Simulation summary

r²SCAN+rVV10//rev-vdW-DF2 gives the reaction Ti(N(CH3)2)* + H* → Ti* + HN(CH3)2* on Si/Ti-terminated Ti5Si3(0001) (remark: the same calculation in rev-vdW-DF2 missed its lab check; run without spin, with rev-vdW-DF2's change with spin added; the program warned about an electronic state; the saddle is only one stage's, and another may be higher; DFT didn't follow the whole path) an activation energy relative to the separately adsorbed reactants of 2.08 eV.